Simulation summary

formula  case  functional  remark  transition-state destabilisation relative to the clean surface, both energies referenced to the gas (positive = less stable) [eV]
dissociation of adsorbed SiH3N(CH3)2 into adsorbed SiH2N(CH3)2 and H on the Si-terminated C54-TiSi2(111) surface precovered with 4.4 CH3CH(CH3)O/nm²  simulation cell of 1.36 nm² in the surface plane  RPBE//rev-vdW-DF2  the layer has a lower arrangement that the search missed; the surface itself rearranges; counts from the reactant's rearranged layer; the top may be too high, as its layer is in a higher form than the reactant's; the search may have missed a lower arrangement of the layer; it binds differently on the clean surface  3.14
elementary step HCOOH* → HCOO* + H* on Rh(211) precovered with 1.7 cyclopentadienyl groups per nm²  simulation cell of 1.78 nm² in the surface plane  RPBE//rev-vdW-DF2  the search may have missed a lower arrangement of the layer; the clean surface's cell may differ in width  -0.02
dissociation of adsorbed HCOOH into adsorbed HCOO and H on the Ru(0001) surface precovered with 1.9 MeCp ligands per nm²  simulation cell of 1.59 nm² in the surface plane  optB88-vdW//rev-vdW-DF2  the same calculation in rev-vdW-DF2 missed its lab check on clean surfaces' barriers; the clean surface's cell may differ in width  -0.09
dissociation of adsorbed Cu(acac)2 into Cu(CH3C(O)CHC(CH2)O)(acac)* and H* over Al-terminated θ-CuAl2(001) at a precoverage of 1.6 CH3CH(CH2)CH3 per nm²  1.83 nm² cell, acac: acetylacetonate  r2SCAN+rVV10//rev-vdW-DF2  the same calculation in rev-vdW-DF2 missed its lab check on clean surfaces' barriers; the surface itself rearranges; counts from the reactant's rearranged layer; the clean surface was searched harder than the layer; the clean surface's value is doubtful  -0.54